Calculated properties

Calculations on a V_O + SH complex near the a-SiO2/a-InGaZnO4 interface (a-InGaZnO4 side of interface 1, d = 1.3 Å) with HISS (remark: one site in one model; one charge is only metastable; the glass itself may hold the carrier; the passivant doesn't stay bonded at the defect; includes a wider rearrangement of the stack; an unsure charge correction; the same calculation in HSE06 missed its lab check) yield a transition level above valence band of amorphous InGaZnO4 (+5/+4) of 3.56 eV.